First-principles data

reaction Ir(cod)(Cp)* → Ir(cyclo[CCH2CH2CHCHCH2CH2CH])(Cp)* + H* on Ir(211) precovered with 7.7 CO per nm², 1.82 nm² cell, cod: 1,5-cyclooctadiene; optB88-vdW//rev-vdW-DF2 (remark: the same calculation in rev-vdW-DF2 missed its lab check on clean surfaces' barriers; the clean surface was searched harder than the layer; it binds differently on the clean surface); energy of the transition state less that on the clean surface, both relative to the gas: 1.69 eV
first transition state in the aqueous cleavage of the Si-H bond of Si(SiH3)(OH)2-H (a cluster model of silicon) by NH2O⁻, 3 further explicit waters, etchant at 1 mol/L, associative path; at this point: Si-O forms and H transfer; B3LYP-D4/C-PCM; Si-H distance (bond to the leaving group): 1.485 Å; magnitude of the imaginary frequency: 284 cm-1; Si-O distance (forming bond): 2.957 Å; angle between the forming bond and the bond to the leaving group: 82 degrees
amorphous oxide with a metal composition of In:Ga:Zn = 3:1:1, O atom (bonded to 2 In and 2 Zn at 1.96 to 2.21 Å), defect-free quenched configuration #5; r²SCAN with semicore states (remark: such values missed their lab check; a learned potential made the glass); quadrupole coupling C_Q of ¹⁷O: 1.82 MHz
TaN (Fm-3m), cleavage on the (110) plane, cut between atomic planes 1.55 Å apart, with Ta and N outermost on both sides; r2SCAN meta-GGA (remark: in r2SCAN the structure is unstable, or nearly so, even before it's strained; r2SCAN probably overstates the clean faces' magnetism); rigid separation energy (at a rigid opening of 0.15 Å): 0.191 J/m²; rigid separation energy (at a rigid opening of 0.3 Å): 0.635 J/m²; rigid separation energy (at a rigid opening of 0.45 Å): 1.187 J/m²; rigid separation energy (at a rigid opening of 0.49 Å): 1.339 J/m²; rigid separation energy (at a rigid opening of 0.6 Å): 1.756 J/m²; rigid separation energy (at a rigid opening of 0.8 Å): 2.455 J/m²